## tetragonal Rh2SrSiGe(110) (P4/nmm), 4.2 Å slab
PBEsol results
computed band gap: 0.00 eV

## monoclinic GaZnAg3Mg(100) (P21/m), 22.2 Å slab
r2SCAN-L results
remark: doubtful: it includes the strain energy of another functional's geometry
surface energy: 0.91 J/m2